binary-encounter-Bethe (BEB) theory on G0W0 levels//ωB97X-D3(BJ) run on gaseous Ni(CO)3(NH3), name: amminetricarbonylnickel (remark: not checked against measurements) finished: electron-impact ionization rate coefficient (Maxwellian electrons, kT = 2 eV) = 7.1e-16 m³/s, electron-impact ionization rate coefficient (Maxwellian electrons, kT = 3 eV) = 4e-15 m³/s, electron-impact ionization rate coefficient (Maxwellian electrons, kT = 5 eV) = 2.1e-14 m³/s, electron-impact ionization rate coefficient (Maxwellian electrons, kT = 10 eV) = 1e-13 m³/s
binary-encounter-Bethe (BEB) theory on G0W0 levels//ωB97X-D3(BJ) run on gaseous SiHClBr2, name: dibromochlorosilane (remark: not checked against measurements) finished: electron-impact ionization rate coefficient (Maxwellian electrons, kT = 2 eV) = 3.2e-16 m³/s, electron-impact ionization rate coefficient (Maxwellian electrons, kT = 3 eV) = 3.1e-15 m³/s, electron-impact ionization rate coefficient (Maxwellian electrons, kT = 5 eV) = 2.1e-14 m³/s, electron-impact ionization rate coefficient (Maxwellian electrons, kT = 10 eV) = 1.1e-13 m³/s
binary-encounter-Bethe (BEB) theory on G0W0 levels//ωB97X-D3(BJ) run on gaseous CHF2O, name: difluoromethoxy radical (remark: not checked against measurements) finished: electron-impact ionization rate coefficient (Maxwellian electrons, kT = 2 eV) = 1.5e-17 m³/s, electron-impact ionization rate coefficient (Maxwellian electrons, kT = 3 eV) = 2.5e-16 m³/s, electron-impact ionization rate coefficient (Maxwellian electrons, kT = 5 eV) = 2.8e-15 m³/s, electron-impact ionization rate coefficient (Maxwellian electrons, kT = 10 eV) = 2.3e-14 m³/s
binary-encounter-Bethe (BEB) theory on Hartree-Fock orbitals with an ωB97M-V threshold run on gaseous RhF, name: rhodium monofluoride (remark: not checked against measurements) finished: electron-impact ionization rate coefficient (Maxwellian electrons, kT = 2 eV) = 2.3e-16 m³/s, electron-impact ionization rate coefficient (Maxwellian electrons, kT = 3 eV) = 1.7e-15 m³/s, electron-impact ionization rate coefficient (Maxwellian electrons, kT = 5 eV) = 1e-14 m³/s, electron-impact ionization rate coefficient (Maxwellian electrons, kT = 10 eV) = 4.9e-14 m³/s
binary-encounter-Bethe (BEB) theory on G0W0 levels//ωB97X-D3(BJ) run on gaseous As(NEt2)2(OH), name: bis(diethylamino)(hydroxy)arsine (remark: not checked against measurements) finished: electron-impact ionization rate coefficient (Maxwellian electrons, kT = 2 eV) = 1e-15 m³/s, electron-impact ionization rate coefficient (Maxwellian electrons, kT = 3 eV) = 7.3e-15 m³/s, electron-impact ionization rate coefficient (Maxwellian electrons, kT = 5 eV) = 4.6e-14 m³/s, electron-impact ionization rate coefficient (Maxwellian electrons, kT = 10 eV) = 2.4e-13 m³/s
binary-encounter-Bethe (BEB) theory on G0W0 levels//ωB97X-D3(BJ) run on gaseous CH2BrI, name: bromoiodomethane (remark: not checked against measurements) finished: electron-impact ionization rate coefficient (Maxwellian electrons, kT = 2 eV) = 5.4e-16 m³/s, electron-impact ionization rate coefficient (Maxwellian electrons, kT = 3 eV) = 4e-15 m³/s, electron-impact ionization rate coefficient (Maxwellian electrons, kT = 5 eV) = 2.3e-14 m³/s, electron-impact ionization rate coefficient (Maxwellian electrons, kT = 10 eV) = 1.1e-13 m³/s
binary-encounter-Bethe (BEB) theory on G0W0 levels//ωB97X-D3(BJ) run on gaseous BCl2(hfac), name: dichloro(hexafluoroacetylacetonato)borane (remark: not checked against measurements) finished: electron-impact ionization rate coefficient (Maxwellian electrons, kT = 2 eV) = 2.6e-16 m³/s, electron-impact ionization rate coefficient (Maxwellian electrons, kT = 3 eV) = 2.6e-15 m³/s, electron-impact ionization rate coefficient (Maxwellian electrons, kT = 5 eV) = 2.1e-14 m³/s, electron-impact ionization rate coefficient (Maxwellian electrons, kT = 10 eV) = 1.3e-13 m³/s
binary-encounter-Bethe (BEB) theory on G0W0 levels//ωB97X-D3(BJ) run on gaseous CoCp(N2), name: (cyclopentadienyl)(dinitrogen)cobalt (remark: not checked against measurements) finished: electron-impact ionization rate coefficient (Maxwellian electrons, kT = 2 eV) = 1e-15 m³/s, electron-impact ionization rate coefficient (Maxwellian electrons, kT = 3 eV) = 5.8e-15 m³/s, electron-impact ionization rate coefficient (Maxwellian electrons, kT = 5 eV) = 2.9e-14 m³/s, electron-impact ionization rate coefficient (Maxwellian electrons, kT = 10 eV) = 1.4e-13 m³/s
binary-encounter-Bethe (BEB) theory on G0W0 levels//ωB97X-D3(BJ) run on gaseous VCl3(NMe2), name: trichloro(dimethylamido)vanadium (remark: not checked against measurements) finished: electron-impact ionization rate coefficient (Maxwellian electrons, kT = 2 eV) = 4.5e-16 m³/s, electron-impact ionization rate coefficient (Maxwellian electrons, kT = 3 eV) = 4.1e-15 m³/s, electron-impact ionization rate coefficient (Maxwellian electrons, kT = 5 eV) = 2.8e-14 m³/s, electron-impact ionization rate coefficient (Maxwellian electrons, kT = 10 eV) = 1.5e-13 m³/s
binary-encounter-Bethe (BEB) theory on G0W0 levels//ωB97X-D3(BJ) run on gaseous AlMe(NHMe), name: methyl(methylamido)aluminium (remark: not checked against measurements) finished: electron-impact ionization rate coefficient (Maxwellian electrons, kT = 2 eV) = 7.6e-16 m³/s, electron-impact ionization rate coefficient (Maxwellian electrons, kT = 3 eV) = 4.4e-15 m³/s, electron-impact ionization rate coefficient (Maxwellian electrons, kT = 5 eV) = 2.3e-14 m³/s, electron-impact ionization rate coefficient (Maxwellian electrons, kT = 10 eV) = 1e-13 m³/s
binary-encounter-Bethe (BEB) theory on G0W0 levels//ωB97X-D3(BJ) run on gaseous MoCl(CO)2, name: dicarbonylchloromolybdenum (remark: not checked against measurements; a ground state's spin is unsure) finished: electron-impact ionization rate coefficient (Maxwellian electrons, kT = 2 eV) = 5.8e-16 m³/s, electron-impact ionization rate coefficient (Maxwellian electrons, kT = 3 eV) = 4e-15 m³/s, electron-impact ionization rate coefficient (Maxwellian electrons, kT = 5 eV) = 2.3e-14 m³/s, electron-impact ionization rate coefficient (Maxwellian electrons, kT = 10 eV) = 1.1e-13 m³/s
binary-encounter-Bethe (BEB) theory on G0W0 levels//ωB97X-D3(BJ) run on gaseous Rh(hfac), name: (hexafluoroacetylacetonato)rhodium (remark: not checked against measurements; a ground state's spin is unsure) finished: electron-impact ionization rate coefficient (Maxwellian electrons, kT = 2 eV) = 5.3e-16 m³/s, electron-impact ionization rate coefficient (Maxwellian electrons, kT = 3 eV) = 4e-15 m³/s, electron-impact ionization rate coefficient (Maxwellian electrons, kT = 5 eV) = 2.6e-14 m³/s, electron-impact ionization rate coefficient (Maxwellian electrons, kT = 10 eV) = 1.4e-13 m³/s